| crystal | symmetry | system | method | magnetic moment per atom [μ_B/atom] |
|---|---|---|---|---|
| monoclinic MnPS$_3$ | C2/m | +1.5% uniaxial strain parallel to [010] | PBE0 | 0.00 |
| trigonal Ga$_3$Cd$_9$V$_2$ | P$\bar{3}$m1 | - | DFT-PBE | 0.00 |